Task: estimate the DFT-r2SCAN result for Co4TiZr3Ge4 (Pm, monoclinic) (+1.6% uniaxial strain along [100]).
Answer: unit-cell parameter a 6.575 Å, unit cell dimension b 3.877 Å, c 7.081 Å, density 7.801 g/cm3, mean distance to the closest neighbouring atom 2.476 Å and d_min(Zr–first shell) 2.682 Å

Task: estimate the SCAN result for lithium hexafluorogermanate (Li2GeF6) (P321, trigonal).
Answer: electron band mass 0.82 m_e

Q: What does vdW-DF2 give for TaLu6O12 (R-3, rhombohedral) (-3% biaxial strain in the (0001) plane)?
A: The N(E) within ~0.4 eV of EF is 0.422 states/eV per atom.

Q: What does optB88-vdW give for Sn5Ge4Si (Cm)?
A: The mean atomic volume is 30 Å³ per atom.

Q: What does DFT-PBEsol give for Al2GaIn3As6 (Cm, monoclinic) (+2.4% biaxial strain in the (001) plane)?
A: The computed bandgap is 0.2 eV.

Task: estimate the WC result for CrTi2ScO6 (R3, rhombohedral) (remark: doubtful).
Answer: N(E) within ~0.2 eV of EF 0.396 states/eV per atom, spin polarization ratio near the Fermi energy -40.65 % and largest atomic spin magnetic moment 2.260 μB

Q: What does LDA (VWN) give for AsS2 (P63/mmc, hexagonal) (remark: doubtful: it includes the strain energy of another functional's geometry)?
A: The energy per atom referenced to the C2/m structure is 310.0 meV atom⁻¹.

Task: estimate the r2SCAN+SOC result for Ga5PdRu4 (P4/mmm, tetragonal).
Answer: mean atomic volume 14 Å³ per atom

Q: What does DFT-HSE06 give for gamma-molybdenum monocarbide (P-6m2, hexagonal) (+0.75% biaxial strain in the (0001) plane)?
A: The computed bandgap is 0.0 eV.
As measured, unstrained MoC (NaCl type, Fm-3m) has a band gap of 0 eV (a metal, no gap).

Task: estimate the DFT-PBEsol result for PtRaCl6 (R-3m, rhombohedral) (-0.75% biaxial strain in the (0001) plane).
Answer: mean atomic volume 25 Å³ per atom

Task: estimate the DFT-r2SCAN result for InTlF6 (R-3) (on the lattice of BiTlF6) (remark: doubtful).
Answer: hole effective mass mh* harmonically averaged over directions 1.695 m_e

Task: estimate the BEEF-vdW result for IrCr3 (Pm-3m, cubic).
Answer: B0 270 GPa